Computed values

At the GGA-PBE level, L10 CoNi [P4/mmm] shows a ρ of 8.95 g cm⁻³, a decomposition energy (negative if stable) of 17 meV per atom, a cohesive energy per atom of 4.89 eV/atom and a N(EF) of 1.07 per eV per atom.